In the lab, LiAl (Fd-3m) shows a = 6.37 Å (δ, cubic). At the DFT-PBEsol level, beta-LiAl (space group Fd-3m) shows a lattice constant a of 6.319 Å. In the lab, Ag2MoO4 (Fd-3m) shows a formation enthalpy of -200.5 kcal/mol (298 K). At the vdW-DF2 level, Ag2MoO4 (space group Fd-3m) shows an energy of formation of -1.5 eV/atom.